First-principles data

According to GGA-PBEsol, GdVO4 (I4_1/amd, No. 141) (uniaxially strained by -2.4% along [001]) has an average lateral strain of 0.727 %.

At the r²SCAN level, Ta7Mo (R-3m) (+3.6% uniaxial strain along [1-100]) shows an average lateral strain of -1.241 %.

According to r²SCAN, rutile VO2 (P4_2/mnm, No. 136) (uniaxially strained by -0.75% along [110]) has an average lateral strain of 0.107 %.

At the HSE06 level, rutile SnO2 (P42/mnm) (+1.6% uniaxial strain along [110]) shows an average lateral strain of -0.197 %.

At the GGA-PBEsol level, stannite-type Cu2MnSnS4 (uniaxially strained by -1% along [001]) shows an average lateral strain of 0.390 %.

At the r²SCAN level, B8 AlAs (uniaxially strained by -1% along [0001]) shows an average lateral strain of 0.242 %.

According to r²SCAN, In3Ga4P3Sb4 (R3m, No. 160) (uniaxially strained by +0.75% along [0001]) has an average lateral strain of -0.166 %.

According to HSE06, Rb2TiBrCl5 (I4mm, No. 107) (uniaxially strained by +0.75% along [110]) has an average lateral strain of -0.274 %.